First-principles data

the reaction AlH3F* → AlH3* + F* on Al-terminated Al3Ta(110)
functional: harmonic transition-state theory on rev-vdW-DF2
remark: this method missed its lab check on barriers; only an estimate, as no saddle converged
log10 of the forward rate constant in s⁻¹ (200 °C): 10.7
log10 of the forward rate constant in s⁻¹ (300 °C): 11.2
log10 of the forward rate constant in s⁻¹ (400 °C): 11.5
log10 of the backward rate constant in s⁻¹ (300 °C, per site at unit coverages): 11.1

substitutional O on the B site next to V_N in suspended monolayer h-BN
functional: rev-vdW-DF2
remark: the electrons may not be bound; an unsure charge correction; such values missed their lab check
transition level above valence band (-1/-2): 5.62 eV
transition level relative to the vacuum level (-1/-2): -0.36 eV

non-crystalline In-Ga oxide of metal composition In:Ga = 1:5, Ga atom (bonded to 5 O; 3.56 Å from the defect) at an O vacancy holding two H (charge +2; as one H on metal and a hydroxyl; the missing O was bonded to 3 Ga; nearest metals Ga at 2.0 Å, Ga at 2.2 Å, Ga at 2.6 Å, Ga at 3.2 Å and Ga at 3.4 Å)
functional: LAK on r²SCAN geometries
remark: such values missed their lab check; a learned potential made the glass
quadrupole coupling C_Q of ⁷¹Ga: 23.4 MHz

Sr-doped polar orthorhombic ZrO2 (Pca2₁) with Sr on 3.12% of cation sites and charge-compensating vacancies on 1.56% of O sites, (001) film at +3% biaxial strain, one quasi-random Zr31SrO63 cell
functional: r²SCAN+rVV10
effective coordination number of Sr: 6.4
mean bond length of Sr: 2.477 Å
effective coordination number of Zr: 6.3
mean bond length of Zr: 2.151 Å
effective coordination number of O: 3.2
mean bond length of O: 2.154 Å

amorphous HfO2 with 6.7 OH per nm², tetrakis(ethylmethylamido)hafnium adsorbed on a full inhibitor layer of butanethiol (bound by BuSH + OH* → C4H9S* + H2O; 3.3 per nm²), 1.19 nm² cell, gas at 10 Pa
functional: transition-state theory on r²SCAN+rVV10
remark: not checked against measurements; one patch of a glass that a learned potential made; with estimated vibrations
log10 of the equilibrium fractional coverage by the intact molecule, ignoring reactions (250 °C): -9.3

reaction Ru(CH2C(CH)CH2)(cymene)* → Ru(cymene)* + CH2C(CH)CH2* on Ru(0001), cymene: p-cymene
functional: harmonic transition-state theory on RPBE//rev-vdW-DF2
log10 of the forward rate constant in s⁻¹ (200 °C): 9.2
log10 of the forward rate constant in s⁻¹ (300 °C): 9.9
log10 of the forward rate constant in s⁻¹ (400 °C): 10.3
log10 of the backward rate constant in s⁻¹ (300 °C, per site at unit coverages): 8.6

the reaction CuI* + Zn* → ZnI* + Cu* on Cu(111)
functional: RPBE//rev-vdW-DF2
remark: no saddle, and the path may rise further
energy of the proposed path's top above the separately adsorbed reactants: 0.17 eV

amorphous InGaZnO4 with a low mass density of 4.75 g cm⁻³, In atom (bonded to 5 O at 2.05 to 2.29 Å), defect-free, quenched sample 6
functional: r2SCAN meta-GGA
remark: such values missed their lab check, which had only other elements; a learned potential made the glass
quadrupole coupling C_Q of ¹¹⁵In: 254 MHz
field-gradient asymmetry η: 0.35

elementary step CH2NH2* → CH2NH* + H* on the Si-terminated (210) surface of HfSi (cell with b < c < a)
functional: harmonic transition-state theory on rev-vdW-DF2
remark: this method missed its lab check on barriers
log10 of the forward rate constant in s⁻¹ (200 °C): 3.4
log10 of the forward rate constant in s⁻¹ (300 °C): 5.0
log10 of the forward rate constant in s⁻¹ (400 °C): 6.2
log10 of the backward rate constant in s⁻¹ (300 °C, per site at unit coverages): 2.7

Au substituting for Si at the Σ5 (310)[001] symmetric tilt grain boundary in diamond-cubic Si, substituting for Si 0.4 Å from the boundary plane, charge 0, one solute atom per 0.94 nm²
functional: r2SCAN meta-GGA
remark: not checked against measurements
segregation energy from a substitutional site in bulk Si (negative if bound): -0.35 eV

diffusion of the Ni self-interstitial along the metastable form of the coincidence interface of NiAl(110) with N-terminated wurtzite AlN(000-1), matched at 8:11 surface cells, rotated by 12.4°, AlN strained by 3.7% and -2.7%
functional: DFT (PBEsol)
remark: the same calculation in r2SCAN missed its lab check; an idealized interface; the defect's lowest form includes an antisite, and might come apart; the clean interface may be only metastable
migration barrier (along [1-10]): 1.02 eV

wurtzite Al0.67Sc0.33N with Ca on 8.33% of the cation sites and Hf on 8.33% of the cation sites, stress-free, one quasi-random Al24Sc16Hf4Ca4N48 cell
functional: DFT (PBEsol)
longitudinal sound speed along c at open circuit: 7.03 km/s

a-Si3N4 with 4.3 NH2/nm² and 4.3 NH/nm², H2 adsorbed on a full inhibitor layer of HCOOH (bound by HCOOH + NH2* → CHO2* + NH3; 4.3 per nm²), 1.16 nm² cell, gas at 10 Pa
functional: transition-state theory on r²SCAN+rVV10
remark: this method missed its lab check on layers' densities and losses; one patch of a glass that a learned potential made; the slab has a lower form
log10 of the equilibrium fractional coverage by the intact molecule, ignoring reactions (250 °C): -7.8

polar orthorhombic (Pca21) Hf0.5Zr0.5O2 with Ti on 6.25% of the cation sites, (001) film at 0% biaxial strain, one quasi-random Hf15Zr15Ti2O64 cell, single domain, axis 1 the long one and 3 along the polarization as counted from fluorite
functional: DFT-LDA
remark: not checked against measurements
piezoelectric constant d33,f of a clamped film (along its normal): -4.44 pm/V

amorphous SiBCN with 8 at.% H (Si28B24N54C8H10 model), one Kr atom, at one cell's bottleneck, in a ring of 3 Si, 4 B, 1 C and 6 N atoms, centred 1.44 Å from the nearest atom of the undisturbed glass, closest contact Kr to H 2.46 Å
functional: transition-state theory on r²SCAN+rVV10
remark: not checked against measurements; the glass is a bond-switching model; bonds of the glass change; uncertain by an order of magnitude or more; a real film may be far more permeable
log10 of the permeability in mol/(m s Pa) (that cell's, dilute gas, 200 °C): -50.6
log10 of the permeability in mol/(m s Pa) (that cell's, dilute gas, 400 °C): -39.8

the gas-phase reaction MoO(OEt)4 → MoO(OEt)3 + OEt
functional: PBE0-D3(BJ)
Mo-O distance to the leaving ligand in the reactant: 1.905 Å
total Wiberg-Mayer bond order to the leaving ligand: 0.79
relaxed force constant of the bond that breaks: 296 N/m
Bader charge on the leaving ligand in the reactant: -0.52 e
electronic dissociation energy to unrelaxed fragments: 393 kJ/mol